DFT results

Q: What does PBEsol give for Y2PdZn intermetallic [Fm-3m]?
A: The atomic volume is 21.3 Å³/atom.

Q: What does VASP (PBEsol) give for Ta-doped MoSe2 (10^20.7 cm⁻³) grown at 900 °C with an anion share of 0.8 (remark: in holes, at the solubility limit)?
A: The log10 doping limit (cm⁻³) is 20.95.

Q: What does PBE give for the (110) facet of SrAc3 intermetallic [Pm-3m]?
A: The work function is 2.83 eV.

Task: estimate the HSE06 result for K2NiF4-type barium orthoplumbate.
Answer: computed direct gap Eg^dir 3.17 eV

Q: What does PBE give for KLa5In2N2 (potassium lanthanum indium nitride) [Pmma]?
A: The atomic volume is 28.2 Å³/atom.

Q: What does HSE06 with charge correction, and PBE+U band edges corrected to HSE06 give for Al9Ga27N36:(Li–O)?
A: The defect level position above Ev is 1.081 eV and the energy of the luminescence band is 2.13 eV.

Q: What does vdW-DF-cx give for ilmenite-type TiSnO3 [R-3]?
A: The computed difference between the minimum direct gap and the fundamental band gap of the freestanding monolayer is 0.26 eV, the isolated-layer ionization energy IE (work function if metallic) is 5.51 eV, the ΔE_vac across an isolated layer is 0.00 eV, the computed band gap increase from bulk to freestanding monolayer is 1.13 eV and the net magnetic moment per unit area of a freestanding monolayer is 0 μB per nm².

Task: estimate the HSE06 result for Cu3I2Cl [Cc].
Answer: computed energy band gap 2.56 eV

Q: What does r²SCAN give for scheelite-type zirconium germanate?
A: The net magnetic moment μ is 0.00 Bohr magnetons per atom.

Q: What does r²SCAN give for Y3PdAg2In3 intermetallic [P-6m2]?
A: The net magnetic moment μ is 0.00 Bohr magnetons per atom.

Q: What does RPBE give for the (100) surface of NdNi4In [F-43m]?
A: The RPBE molecular adsorption energy of CO is -1.65 eV.

Q: What does PBE give for LaRuB2 (lanthanum ruthenium boride) [Pnma]?
A: The enthalpy of formation is -0.40 eV/atom.